Calculations on one adsorbed Cu atom at a B-type step (triangular microfacet) of Cu(111) with an alternating Cu–Zn step edge with transition-state theory on r2SCAN+rVV10 (remark: this method missed its lab check on barriers; the added element's arrangement is assumed; the prefactor is assumed, and may be tenfold off) yield an exchange rate per path for step descent at 25 °C of 1.2e+10 s⁻¹ and an exchange rate per path for step descent at 100 °C of 3.4e+10 s⁻¹.

Calculations on a single Ir adatom at an A-type step on Ir(111) with 50% Zn in the edge row, at every other site with transition-state theory on RPBE with r2SCAN+rVV10's prefactor (remark: the same calculation in r2SCAN+rVV10 missed its lab check on barriers; the adatom is metastable, as it's lower once it enters or rearranges the surface; the added element's arrangement is assumed; the prefactor is assumed, and may be tenfold off; only a scale, as the barrier is under 3 kT) yield an exchange rate per path for step descent at 250 °C of 2.8e+11 s⁻¹ and an exchange rate per path for step descent at 400 °C of 4.6e+11 s⁻¹.

Calculations on a Ru(0001) B step with a triangular microfacet, Si at every third edge position and a single Ru adatom at it with transition-state theory on PBEsol (remark: the same calculation in r2SCAN+rVV10 missed its lab check on barriers; functionals disagree on its spin; the added element's arrangement is assumed; the prefactor is assumed, and may be tenfold off) yield an exchange rate per path for step descent at 25 °C of 6.5e+08 s⁻¹, an exchange rate per path for step descent at 100 °C of 3.7e+09 s⁻¹, an exchange rate per path for step descent at 250 °C of 2.6e+10 s⁻¹ and an exchange rate per path for step descent at 400 °C of 7.8e+10 s⁻¹.